Q: What does harmonic transition-state theory on r²SCAN+rVV10//rev-vdW-DF2 give for the reaction CH4* → CH3* + H* on Ru/Si-terminated CsCl-type RuSi(110) precovered with 8.2 CH3 per nm² (0.97 nm² cell) (remark: the same calculation in rev-vdW-DF2 missed its lab check on clean surfaces' barriers; the barrier may be too high, as the path starts above the reactants' lowest state; the surface itself rearranges; the layer rearranges into a higher form than its reference, and a lower one may exist)?
A: The common logarithm of the reaction probability per surface collision from the gas phase at 300 °C, layer blocking not included is -17.7.